Si-doped Σ5 (310)[001] symmetric tilt grain boundary of bcc Ta (segregation site: most open Ta, boundary area per solute atom = 1.04 nm²) was studied in r2SCAN (remark: this method missed its lab check), where its solute binding energy relative to a substitutional site in bulk Ta, negative if bound equals 0.94 eV.